Computed values

## KMgCdInSe2S2 (C2)
PBEsol results
ω_max(Γ) of the simulation cell: 320.5 1/cm
mixing enthalpy with respect to Fmm2 KCd2InSe2S2 and Fmm2 KMg2InSe2S2: 1.877 meV per atom

## MgNiO2 (Pmmm), -3% uniaxial strain along [001]
mBJ results
magnetic moment: 0.00 μ_B/atom

## Au2InSb (R-3m, No. 166), uniaxially strained by +2.4% along [1-100], zero transverse strain
LDA results
remark: doubtful: it relaxed to a cell whose proportions differ from the given one's by over 8%
electronic DOS in a window of about ±0.2 eV centered on the Fermi energy: 0.406 states/eV per atom
average Fermi velocity: 11.06 10⁵ m/s
strain energy: 5.766 meV per atom
uniaxial tensile stress (negative in compression): 3.374 GPa

## CdBeSi2P4 (I-4, No. 82)
PET-OMat-S (machine-learned potential) results
mean atomic volume: 19.2 Å3/atom